Calculated properties

r²SCAN run on NaSrNbBiO6 (F-43m) finished: theoretical density = 5.893 g/cm3, mean distance to the closest neighbouring atom = 2.185 angstrom, a = 8.306 angstrom, average distance from the Sr site to its 12 nearest neighbors = 2.939 angstrom